## defect chalcopyrite CdAl2Te4, uniaxial strain ∥ [100]: +2%
DFT (PBE) results
cell volume per atom: 33.9 Å^3/atom

## alpha-titanium, (0001) plane strained biaxially by +0.5%
PET-MAD-S 1.6 (machine-learned potential) results
remark: without LO-TO splitting
highest optical phonon frequency at Γ: 192 cm⁻¹

## scrutinyite-type tin(IV) oxide, -2.25% uniaxial deformation along [100], cell otherwise fixed
PET-OMat-S (machine-learned potential) results
energy relative to the unstrained structure: 4.686 meV atom⁻¹
σ (uniaxial, tension positive): -5.452 GPa

## Pt3NiGe2Si2 (space group Pm)
DFT (PBEsol) results
lattice constant a: 5.577 Å
b-axis length: 3.564 Å
lattice constant c: 5.951 Å
calculated density: 11.87 g/cm3
average nearest-neighbour interatomic distance: 2.411 Å
conventional-cell β: 90.38 deg